First-principles data

Formula	Symmetry	System	Theory	Remark	Equilibrium charge state q at the dislocation core for E_F = E_VBM + E_g/2 [e]	Stable q (bulk site, E_F − E_V = E_g/2) [e]	(+2/+1) transition level above the bulk valence band maximum for the defect at the dislocation core [eV]	(+1/0) transition level above the bulk valence band maximum for the defect at the dislocation core [eV]	(+2/+1) transition level above the bulk valence band maximum for the defect in bulk material [eV]	(+1/0) transition level above the bulk valence band maximum for the defect in bulk material [eV]
silicon carbide	No. 216	interstitial C at the Si-core 90° Lomer dislocation, Burgers vector 1/2⟨110⟩, line along ⟨110⟩, glide plane (001), core structure: 5/7 ring, one defect per 12.3 Å of line	HSE06 on r²SCAN geometries	not checked against measurements; the crystal between the cell's cores is strongly sheared	1	1	0.81	1.30	1.03	1.74